Ti2Au2C [R-3m, No. 166]
functional: r2SCAN
elastic stiffness c33: 266.8 GPa
elastic stiffness c44: 58.76 GPa
Voigt-Reuss-Hill Poisson ratio ν_VRH: 0.320
longitudinal sound velocity vl (polycrystalline): 4.607 km s⁻¹
polycrystalline transverse sound velocity: 2.368 km s⁻¹
Debye temperature from elastic constants: 322.4 K

Zn3InAlSe6 [R3, No. 146], +3% biaxial strain in the (0001) plane
functional: r2SCAN
directional harmonic mean hole mass ⟨1/mh*⟩⁻¹: 0.499 m_e
median energy of optical excitations: 5.623 eV
E_strain: 12.04 meV/atom
half-trace of the in-plane stress tensor (compression negative): 2.487 GPa